[r2SCAN] cubic SrTiO3, substitutional vanadium impurity at the Sr site: local magnetic moment on the V atom in charge state 0, within its PAW sphere = 2.45 μB
[harmonic transition-state theory on optB88-vdW//rev-vdW-DF2] decomposition of surface-bound MoO2I2 to surface-bound MoO2I and I on Mo(321) with 5.4 coadsorbed Al atoms per nm², lateral cell area: 1.11 nm² (remark: the same calculation in rev-vdW-DF2 missed its lab check on clean surfaces' barriers; it may split as it lands; may be too fast, as any rise to the separated fragments isn't counted): base-10 logarithm of the forward reaction rate constant in s⁻¹ at 200 °C = 9.7, base-10 logarithm of the forward reaction rate constant in s⁻¹ at 300 °C = 10.3, base-10 logarithm of the forward reaction rate constant in s⁻¹ at 400 °C = 10.6
[binary-encounter-Bethe (BEB) theory on G0W0 levels//ωB97X-D3(BJ)] gaseous BI2, name: boron diiodide (remark: not checked against measurements): electron-impact ionisation rate coefficient for Maxwellian electrons at kT = 2 eV = 7.4e-16 m³/s, electron-impact ionisation rate coefficient for Maxwellian electrons at kT = 3 eV = 5.1e-15 m³/s, electron-impact ionisation rate coefficient for Maxwellian electrons at kT = 5 eV = 2.8e-14 m³/s, electron-impact ionisation rate coefficient for Maxwellian electrons at kT = 10 eV = 1.2e-13 m³/s
[LAK ΔSCF on r2SCAN geometries] amorphous Ga-Zn-O with Ga:Zn = 1:5, Zn atom (with a share of the trapped electrons; neighbours O at 1.92, 1.99 and 2.26 Å; nearest metal Zn at 2.49 Å; 3.47 Å from the defect) at interstitial H (charge -1; as a hydroxyl; nearest metals Zn at 2.4 Å, Zn at 2.4 Å, Zn at 2.5 Å, Ga at 2.6 Å and Zn at 2.8 Å) (remark: not checked against measurements; a learned potential made the glass; metals trap two of the electrons, and in HSE06 such forms are almost never as stable as charge +1; without the cell's charged background, about 0.2 eV higher per unit of positive charge): XPS chemical shift ΔEb of the Zn 2p level relative to its mean in the defect-free film = -0.04 eV
[PBEsol on r2SCAN geometries] NbSi2 [P6_222, #180], Be in solid solution, chemical-potential range limited by precipitation of the pure elements or by vacancies forming spontaneously, without other compounds as competing phases (remark: the same calculation in r2SCAN missed its lab check): activation energy for Si-vacancy-mediated diffusion at equilibrium under Nb-rich conditions, referenced to the most stable site = 2.74 eV, equilibrium activation energy for diffusion by the Si vacancy mechanism, relative to its most stable site (Si-rich limit) = 3.73 eV
[HSE06 on r2SCAN geometries] ZnTe (F-43m) with a substitutional antimony concentration of 1.1×10²¹ cm⁻³ (6.25% of the tellurium sublattice), periodically repeated neutral impurity, at the pure host's r2SCAN+rVV10 lattice constants, SOC not included (remark: this method missed its lab check): doping-induced increase in optical bandgap = 0.274 eV
[r2SCAN with semicore states] a-Ga2O3, O atom (bonded to 3 Ga at 1.82 to 2.09 Å) (the higher in coupling of 2 such), quenched structure 6, no defects (remark: such values missed their lab check; a learned potential made the glass): ¹⁷O C_Q = 5.63 MHz
[RPBE//r2SCAN+rVV10] initially clean Cu2O(111) with 4.8 nm⁻² of O replaced, each by 2 Cl, reaction O(surface) + 2 HCl(g) → 2 Cl(surface) + H2O(g), A = 1.24 nm² per surface cell (remark: not checked against measurements; a rebuilt layer, which a real surface needn't reach): average reaction energy from zero to this coverage = -1.74 eV, mean energy change of the reaction on going from 2.4 nm⁻² to this coverage = -1.38 eV
[LAK on r2SCAN geometries] amorphous Ga-Zn oxide (Ga:Zn = 2:1), O atom (bonded to 3 Ga; 3.40 Å from the defect) at interstitial H (charge -1; as H on metal; nearest metals Ga at 1.5 Å, Zn at 2.2 Å, Ga at 2.7 Å, Ga at 3.2 Å and Zn at 3.7 Å) (remark: such values missed their lab check; a learned potential made the glass; usually not the lowest form at this charge): ¹⁷O C_Q = 3.80 MHz
[TASK] gallium dangling bond back-bonded to three N atoms with an O atom added, near the interface of Al2O3 on Al0.25Ga0.75N(0001), 0.8 Å into the Al0.25Ga0.75N from its (0001) gallium-face interface with Al2O3 (interface 1) (remark: one site in one model; shallow levels aren't counted; a lower structure may be missing; the passivant also bonds to other atoms): stable charge state at the VBM of Al0.25Ga0.75N = 1 e, thermodynamically stable charge state at EF = E_CBM in Al0.25Ga0.75N = -1 e
[PBEsol ΔSCF on r2SCAN+rVV10 geometries] clean Pt(111), C atom (in CH3; bonded to 3 H, and to Pt of the surface) of the adsorbed product of the step AlMe2(OiPr) → AlMe(OiPr)* + Me*, adsorbed at an areal density of 0.94/nm² (remark: its lab check passed, but had no case like this; the program warned about the relaxation's electronic state; the product may have lower forms): EB(C 1s) (EF = 0, calibrated to one experimental line) = 282.94 eV
[HSE06 on r2SCAN geometries] a-InGaZnO4, O atom (neighbours Zn at 1.94 Å (which has 3 O), Ga at 1.97 Å (5 O), Zn at 2.10 Å (5 O), In at 2.20 Å (6 O); 3.04 Å from the defect) at an O vacancy with one H 3.5 Å away (charge 0; as H on metal; the missing O was bonded to 1 In, 1 Ga and 2 Zn; the metals nearest to the vacant site are Zn at 1.6 Å, Ga at 2.1 Å, Zn at 2.2 Å, Zn at 2.2 Å and Zn at 3.6 Å) (remark: not checked against measurements; a learned potential made the glass; this form is never the stable one in HSE06): ¹⁷O isotropic hyperfine coupling constant = -13.1 MHz, ¹⁷O hyperfine principal value (smallest in magnitude) = -7.1 MHz, ¹⁷O hyperfine tensor eigenvalue of second-largest magnitude = -7.3 MHz, ¹⁷O hyperfine principal value (largest in magnitude) = -24.9 MHz
[r2SCAN+rVV10//rev-vdW-DF2] Cp adsorbed on Al-terminated Ni2Al3(10-11) (remark: the same calculation in rev-vdW-DF2 missed its lab check): ΔE_form (ref. CH4(g) and H2(g)) = 5.03 eV
[transition-state theory on rev-vdW-DF2//r2SCAN+rVV10] InP(110) (clean surface), reaction SbH3(g) → SbH2* + H* (dissociative adsorption; SbH2 goes to the In atom and H to the P atom) at two bonded surface atoms (bare In and bare P), lateral cell size 1.47 nm² (remark: r2SCAN+rVV10 missed its lab check on barriers): log10 of the pseudo-first-order rate constant (s⁻¹) for reaction of a free site with the gas at 1 Torr and 400 °C = -0.1, log10 of the pseudo-first-order rate constant (s⁻¹) for reaction of a free site with the gas at 1 Torr and 550 °C = 0.5, log10 of the pseudo-first-order rate constant (s⁻¹) for reaction of a free site with the gas at 1 Torr and 700 °C = 0.9, log10 of the first-order rate constant in s⁻¹ for barrier crossing from the adsorbed state at 400 °C = 6.3, log10 of the first-order rate constant in s⁻¹ for barrier crossing from the adsorbed state at 550 °C = 7.5, log10 of the first-order rate constant in s⁻¹ for barrier crossing from the adsorbed state at 700 °C = 8.3
[r2SCAN+rVV10] α-cristobalite SiO2(101) with 4.9 single silanols per nm², band of the bend of OH bonded to Si (mixed with the Si-O stretch of OH bonded to Si; motion of the slab's own bonds; the higher in wavenumber of 2 such; 2 modes per cell) at the reacting site before the step O-SiMe3* + AlMe3 → O-AlMe2* + SiMe4 (earlier: SiMe3(NMe2) binds at O-H and loses NMe2 as HNMe2), 1.6 nm² cell (remark: such values missed their lab check in r2SCAN+rVV10): intensity-weighted mean harmonic frequency = 976 cm-1
[r2SCAN with semicore states] amorphous In-Ga-Zn oxide (In:Ga:Zn = 2:1:2), O atom (bonded to 1 In, 1 Ga and 2 Zn at 1.94 to 2.15 Å), defect-free, quenched sample 7 (remark: such values missed their lab check; a learned potential made the glass): ¹⁷O C_Q = 3.25 MHz
[r2SCAN molecular dynamics] initially clean a-HfO2 carrying 7.5 HCl per square nanometre, recoil ejection of HfCl4 from the surface, outward normal recoil on the HfCl4 moiety as a whole, bridging ligands shared with neighbours included, surface coordination 2 Hf-Cl/2 Cl-Hf, Hf 2.09 Å down from the highest atom, 1.19 nm² surface cell, 0 K, 4.046 eV, one trajectory (remark: may be off, as the trajectory didn't conserve energy well; a learned potential made the glass): potential energy change at 514.3 fs = 2.78 eV, potential energy change at 625.3 fs = 2.74 eV, potential energy change at 737.8 fs = 2.64 eV
[optB88-vdW//rev-vdW-DF2] the reaction (CH3)2NNH2* → CH3N(CH2)NH2* + H* on Ru(0001) precovered with 0.6 cymene per nm², 1.59 nm² cell, cymene: p-cymene (remark: the same calculation in rev-vdW-DF2 missed its lab check on clean surfaces' barriers; any barrier to entering the layer is left out): ETS − E(gas-phase reactant) = -0.85 eV
[harmonic transition-state theory on optB88-vdW//rev-vdW-DF2] the reaction HfCp2(NH)Cl* → HfCp2Cl* + NH* on Hf/N-terminated HfN(100) (remark: the same calculation in rev-vdW-DF2 missed its lab check on barriers; a lower path, on which other bonds change too, may exist; the barrier may be too low, as DFT didn't follow the whole path; the barrier may be far too high, as the path may not begin at the reactant's lowest pose): base-10 logarithm of the forward reaction rate constant in s⁻¹ at 200 °C = -9.1, base-10 logarithm of the forward reaction rate constant in s⁻¹ at 300 °C = -5.3, base-10 logarithm of the forward reaction rate constant in s⁻¹ at 400 °C = -2.6, lg(k_rev/s⁻¹) at 300 °C, site-normalised, unit coverages = 2.5
[ωB97M-V/SMD//B3LYP-D4] third saddle point along the aqueous F⁻-mediated Si-N bond breaking of Si(NH2)2(OH)-NHSiH3 (cluster model for silicon nitride), 6 further explicit waters, etchant at 1 mol/L, associative path; at this point: Si-N breaks and H transfer: Wiberg bond order between the central Si and the leaving N = 0.31, IAO net charge q(Si) of the central atom = 1.79 e, leaving-nitrogen IAO charge = -0.95 e
[optB88-vdW//rev-vdW-DF2] the reaction Ru(acac)2(CO)2* → Ru(acac)(CO)2* + acac* on Al-terminated RuAl(100) precovered with 14.9 Al per nm², 1.61 nm² cell, acac: acetylacetonate (remark: the same calculation in rev-vdW-DF2 missed its lab check on clean surfaces' barriers; the layer is metastable; DFT didn't follow the whole path): ETS − E(gas-phase reactant) = -1.38 eV
[harmonic transition-state theory on RPBE//rev-vdW-DF2] the reaction MoF5* → MoF4* + F* on Si-terminated tetragonal MoSi2(112) precovered with 19.4 Mo per nm², 1.24 nm² cell (remark: the surface itself rearranges; an adsorbed state may be short-lived; it may split as it lands; the barrier may be far too high, as the top wasn't joined to the reactant; no saddle, as the path falls straight to the products; may be too fast, as any rise to the separated fragments isn't counted; further bonds break past the saddle): base-10 logarithm of the forward reaction rate constant in s⁻¹ at 200 °C = 6.1, base-10 logarithm of the forward reaction rate constant in s⁻¹ at 300 °C = 7.4, base-10 logarithm of the forward reaction rate constant in s⁻¹ at 400 °C = 8.3
[PBE0-D3(BJ)//ωB97X-D3(BJ)] gas-phase dissociative electron attachment e⁻ + P(NHMe)3 → P(NHMe)2 + NHMe⁻ (remark: not checked against measurements): thermochemical threshold at 0 K = 2.85 eV
[rev-vdW-DF2] NH3 on Rh(211) with 1.7 preadsorbed MeCp ligands per nm², lateral cell area: 1.78 nm² (remark: the layer has a lower arrangement that the search missed): shortest N-Rh distance (adsorbate N, surface Rh) = 2.15 Å, length of the N–H bond in the adsorbed state = 1.02 Å
[HSE06-D3//r2SCAN+rVV10] HBr adsorbed on AlN(10-10) carrying a single NH2 on every top-layer Al and a single H on every top-layer N, adsorbed without dissociation, 1.08/nm² (remark: not checked against measurements; at best metastable, as a reacted form is lower in r2SCAN+rVV10): adsorption energy (negative if bound) = -0.28 eV
[r2SCAN on HSE06 geometries] corundum (Al2O3), Ir_Al defect, charge -1, spin 1/2, about C1 symmetry, nucleus: Al with 6 O at 1.82 to 2.03 Å, 2.75 Å from the atom with the most spin (remark: the isotropic part lacks core polarization): isotropic ²⁷Al HFCC = -5.57 MHz, axial part b of the aluminum-27 hyperfine interaction (A∥ = A_iso + 2b) = 0.77 MHz
[r2SCAN] InAl3As4 [P-43m], interstitial Mg, an ordered alloy (remark: the guest may have taken a host atom's site): shortest Mg–As bond length, q = 0 = 2.44 Å
[rev-vdW-DF2] SiHCl2 adsorbate on Ni/Si-terminated NiSi(111) with a preadsorbed dmap density of 1.9 nm⁻², 1.54 nm² cell, dmap: 1-dimethylamino-2-propoxide (remark: this method missed its lab check on clean surfaces; the layer has a lower arrangement that the search missed): formation energy relative to HCl(g), SiH4(g) and H2(g) = -2.79 eV
[r2SCAN] vacant Si site near the SiO2/4H-SiC interface, SiO2 on both polar faces, interface 1 (SiO2 on the silicon face, (0001), of 4H-SiC), 0.7 Å into the 4H-SiC (remark: one site in one model; the same calculation in HSE06 missed its lab check): (-2/-3) charge transition level above the VBM of 4H-SiC = 2.46 eV
[r2SCAN molecular dynamics] WSe2, recoiling Se atom, 2H polytype, bonded to 3 W, 150-atom cell at 0 K, at r2SCAN+rVV10's lattice, kicked about 3° off [0001], 47° from pointing at a bonded neighbour, on a line that passes 0.2 Å from the Se atom 3.3 Å ahead, one trajectory after a recoil of 42.8 eV: excess potential energy over the defect-free crystal at t = 5.55 fs = 3.09 eV, excess potential energy over the defect-free crystal at t = 9.05 fs = 8.29 eV, excess potential energy over the defect-free crystal at t = 12.86 fs = 14.80 eV, excess potential energy over the defect-free crystal at t = 18.88 fs = 22.64 eV, excess potential energy over the defect-free crystal at t = 27.62 fs = 17.97 eV, excess potential energy over the defect-free crystal at t = 41.89 fs = 9.94 eV
[HISS] interstitial O near the interface of HfO2 on GaN(0001), 1.0 Å into the amorphous HfO2 from interface 1, the Ga face, (0001), of GaN against HfO2, bonded to 2 Ga + 1 N at charge +2, bonded to 1 Ga + 2 Hf at charge -2, Fermi level at the VBM of GaN, against O2 molecules (remark: one site in one model; includes a wider rearrangement of the stack; the defect moves or rebonds away from this site; not converged with the cell's size; not checked against measurements): defect formation energy in charge state -2 = 3.10 eV
[HSE06 on r2SCAN geometries] amorphous In-Ga-Zn oxide (In:Ga:Zn = 4:1:1), O atom (bonded to 3 In and 1 Zn; 3.40 Å from the defect) at an O vacancy with one H 3.5 Å away (charge -1; as H on metal; the missing O was bonded to 2 In and 1 Ga; the metals nearest to the vacant site are In at 1.7 Å, In at 1.8 Å, In at 2.1 Å, In at 3.0 Å and In at 3.6 Å) (remark: such values missed their lab check; a learned potential made the glass; it may ionize in a larger cell; metals trap two of the electrons, and in HSE06 such forms are almost never as stable as charge +1): ¹⁷O C_Q = 1.26 MHz